At the r²SCAN+rVV10 level, a Cl atom (in Cl2P; bonded to P, and to Ti of the surface; one of 2 alike) of reacted PCl3 (split into Cl2P (on Ti) and Cl (on Ti)) on bare TiN (100) substrate (adsorbate coverage of 0.86 per nm²) (remark: other products may be lower) shows an interatomic distance between bonded Cl and P atoms of 2.19 Å, an adsorbate–surface Cl–Ti bond length of 2.66 Å and a height above the topmost non-hydrogen atom of the adsorbate-free surface of 2.5 Å.